formula	system	functional	remark	IR intensity per cell with the field normal to the surface [km/mol]
α-cristobalite SiO2(101) with 4.9 single silanols per nm²	band of the Si-Cl stretch of Cl bonded to Si (one mode per cell) at the reacting site after the step O-SiMe3* + SiH2Cl2 → O-SiH2Cl* + SiMe3Cl (earlier: SiMe3(NMe2) binds at O-H and loses NMe2 as HNMe2), 1.6 nm² cell	DFT-PBEsol	not checked against measurements; the product may have lower forms	4.7